DFT results

Within DFT (LDA), an isolated sheet of Hf₃S₃Se₂Te (space group Cm) (2 layers) (remark: doubtful) is found to have an electron affinity χ of 5.24 eV.
Within r²SCAN+D3(BJ), ordered Cd₀.₄Zn₀.₆S(010) surface (space group Cm) (3.9 Å film) is found to have an electron affinity χ of 3.39 eV.
The (001) surface of HfS2 (space group Fd-3m) (10.2 Å film) was studied in DFT (r2SCAN), where its electron affinity χ equals 5.00 eV.
The (100) surface of K2CdSnS4 (space group I-4) (18.1 Å film) was studied in HISS, where its electron affinity χ equals 3.46 eV.
CaNi₂O₅(100) surface (space group Pmmn) (7.2 Å film) was studied in r²SCAN+rVV10, where its electron affinity χ equals 4.95 eV.
Within HSE06+D3(BJ), a sheet of SbAt3 (space group R-3) (2 layers) is found to have an electron affinity χ of 4.09 eV.
CdZn₂SSe₂(100) surface (space group I-4m2) (4.0 Å film) was studied in DFT (PBEsol), where its electron affinity χ equals 3.49 eV.
The (110) surface of Al2SiS (space group I-42d) (15.7 Å film) was studied in SCAN+rVV10, where its electron affinity χ equals 4.44 eV.
Rb₂CdO₂(001) surface (space group Pbcn) (9.4 Å film) was studied in DFT (PBEsol), where its electron affinity χ equals 1.94 eV.
A neutral tin-site vacancy in a sheet of SnPtO₄ (36-atom cell) was studied in MS-B86bl, where its electron affinity χ equals 6.93 eV.
EuSnF₇(001) surface (space group P2₁) (8.1 Å film) was studied in DFT (r2SCAN), where its electron affinity χ equals 8.64 eV.
Within DFT (PBEsol), Ga₄AlP₃As₂(11-20) surface (space group R3m) (3.9 Å film) is found to have an electron affinity χ of 3.79 eV.
cesium dibromoiodide(11-20) surface (space group R-3m) (12.8 Å film) was studied in rev-vdW-DF2, where its electron affinity χ equals 4.21 eV.
Y₆NiBr₁₀(010) surface (space group P-1) (8.1 Å film) was studied in r²SCAN+rVV10, where its electron affinity χ equals 3.30 eV.
An isolated sheet of germanium telluride (space group R-3m) (1 layer) was studied in r²SCAN+SOC, where its electron affinity χ equals 3.78 eV. Experimentally, GeTe (R3m) has an electron affinity of 4.2 eV (2e+20 carriers per cm³, from Al-Al2O3-GeTe junction, tunnelling).
Within DFT (LDA), an isolated sheet of CdSbI (space group P2₁/m) (2 layers) is found to have an electron affinity χ of 5.27 eV.